1. alpha-Al2O3 in R-3c, C on Al's site next to Ca on Al's site, charge -1, spin 1/2, about C1 symmetry, nucleus: Al with 6 O at 1.83 to 1.97 Å, 2.7 Å from the atom with the most spin: HSE06 hybrid DFT Voronoi spin population of the atom 0.010 electrons, PAW-sphere s spin population of the atom 0.004 electrons, integrated p spin density inside the atomic PAW sphere 0.004 electrons, atomic d spin population ρ<sub>d</sub> (PAW sphere) 0.002 electrons
2. 4H-silicon carbide, beryllium on the carbon site (Be<sub>C</sub>), 4H polytype, charge +1, spin 3/2, on the quasi-cubic site of C, about C3v symmetry, nucleus: Si with 3 C at 1.85 Å and 1 Be at 2.11 Å, 2.11 Å from the atom with the most spin: r²SCAN on HSE06 geometries (remark: this charge is never the stable one) Voronoi spin population of the atom 0.219 electrons
3. cubic yttrium(III) oxide, copper on the yttrium site (Cu<sub>Y</sub>), charge +1, spin 1/2, on the Y site with 6 O at a mean 2.28 Å, about C1 symmetry, nucleus: Cu with 4 O at 1.86 to 1.91 Å, part of the defect, 3.23 Å from the atom with the most spin: r²SCAN on HSE06 geometries Voronoi spin population of the atom 0.004 electrons
4. C in Fd-3m, Si on C's site next to a vacancy of C, charge +1, spin 1/2, about C2h symmetry, nucleus: C with 3 C at 1.51 to 1.53 Å and 1 Si at 2.00 Å, 2.7 Å from the atom with the most spin, mean of 4 alike: r²SCAN on HSE06 geometries Voronoi spin population of the atom 0.061 electrons